Computed values

| Crystal | Space group | System | Theory | Remark | Result |
|---|---|---|---|---|---|
| tetragonal SrMgAu5(100) slab | I-4m2 | d_slab = 14.3 Å | HSE12 | doubtful: it includes the strain energy of another functional's geometry | surface energy 0.88 J/m2 |
| chalcopyrite CuBSe2 | - | - | PBEsol | - | formation energy -0.13 eV/atom |